* orthorhombic Hf0.5Zr0.5O2(100) film on an amorphous SiO2 substrate, Zr atom (bonded to 1 H at 1.88 Å and 8 O at 2.11 to 2.62 Å; bonded to the added H; 4.0 Å into the orthorhombic Hf0.5Zr0.5O2 from the interface) at interstitial H (charge -1; 4.2 Å into the orthorhombic Hf0.5Zr0.5O2 from the interface) in a stack: HSE06 ΔSCF (remark: atoms' shifts narrowly missed their lab check; one small model of the interface; the alloy is an ordered stand-in) EB(Zr 3d, with defect) − EB(Zr 3d, same atom without defect) -0.61 eV
* hexagonal La2O3 (P-3m1), Y on La's site next to Zr on La's site, charge -1, atom: Zr with 5 O at 2.08 to 2.16 Å, part of the defect: PBEsol ΔSCF on r²SCAN geometries (remark: such values missed their lab check, which had only other elements) Zr 3d XPS chemical shift vs. Zr on the La site (q = +1) -1.48 eV
* Hf0.5Zr0.5O2/SiO2 on Si(001), Zr atom (bonded to 6 O at 1.94 to 2.64 Å; 4.2 Å from the defect's centre; 4.7 Å into the amorphous Hf0.5Zr0.5O2 from the SiO2/Hf0.5Zr0.5O2 interface nearest the channel's upper face) at interstitial H (charge +1; 1.4 Å into the amorphous Hf0.5Zr0.5O2 from the SiO2/Hf0.5Zr0.5O2 interface nearest the channel's lower face) in a stack: HSE06 ΔSCF (remark: atoms' shifts narrowly missed their lab check; one small model of the interface; a final state kept from drawing electrons into an empty level) Zr 3d XPS peak shift toward higher binding energy from the average position inside the amorphous Hf0.5Zr0.5O2 before the defect is introduced -0.02 eV